Computed values

Ga2GeSe (I-42d) was studied in a search for surface states (r²SCAN), where its computed gap at the face equals 0.80 eV.

Al4SiC4 (P63mc) (face: (1 1 0)) was studied in a search for surface states (r²SCAN), where its computed gap at the face equals 1.29 eV.

ZnGa2GeN4 (I-42m) was studied in a search for surface states (r²SCAN), where its computed gap at the face equals 1.85 eV.

Within a search for surface states (r²SCAN), orthorhombic NdLuO3 (#62) (face: (1 2 1), atoms: as cut) (remark: 4f levels left out) is found to have a computed gap at the face of 2.16 eV.

CaSnO3 (Pnma) was studied in a search for surface states (r²SCAN) (remark: may differ on a face or cut of like energy), where its computed gap at the face equals 1.94 eV.

cubic Sr2AuSb (#225) (face: (1 1 0)) was studied in a search for surface states (r²SCAN), where its computed gap at the face equals 0.69 eV.

RuPS (P21/c) (face: (0 1 0)) was studied in a search for surface states (r²SCAN), where its computed gap at the face equals 0.29 eV.

triclinic Ag2CdGeTeSe3 (#1) (face: (2 0 3)) was studied in a search for surface states (r²SCAN+rVV10), where its computed gap at the face equals 0.35 eV.

Within a search for surface states (r²SCAN), Be2GeSiN4 (Pmn21) (face: (0 1 0), atoms: as cut) is found to have a computed gap at the face of 3.80 eV.